First-principles data

At the r2SCAN on HSE06 geometries level, interstitial H in 3C-SiC (F-43m) (3C polytype, charge 0, spin 1/2, about Cs symmetry, nucleus: C with 4 Si at 1.88 to 1.89 Å, 3.56 Å from the atom with the most spin, mean of 3 alike) (remark: this charge is never the stable one; the cell is far too small for this state) shows an atomic spin population (Voronoi partitioning) of 0.004 electrons.
At the r2SCAN on HSE06 geometries level, Al on Hf's site next to interstitial H in monoclinic HfO2 (P21/c) (charge -1, spin 1/2, about C1 symmetry, nucleus: O with 4 Hf at 2.12 to 2.28 Å, 2.16 Å from the atom with the most spin) (remark: this charge is never the stable one) shows an atomic spin population (Voronoi partitioning) of 0.082 electrons.
According to r2SCAN on HSE06 geometries, Fe_i in beta-Si3N4 (charge -2, spin 1, about Cs symmetry, nucleus: Si with 4 N at 1.71 to 1.79 Å and 1 Fe at 2.35 Å, 2.35 Å from the atom with the most spin) has an atomic spin population (Voronoi partitioning) of -0.015 electrons.
According to HSE06, Ta_i in diamond cubic Si (#227) (charge +2, spin 3/2, about Td symmetry, nucleus: Si with 4 Si at 2.35 to 2.36 Å, 9.73 Å from the atom with the most spin, mean of 12 alike) (remark: sensitive to the k-mesh) has an atomic spin population (Voronoi partitioning) of 0.002 electrons and a Np↑ − Np↓ in the atom's PAW sphere of 0.001 electrons.